DFT results

crystal; symmetry; method; average hole effective mass [m_0]
Cd2SiS4; I-4, tetragonal; r²SCAN, averaged at 300 K; 1.15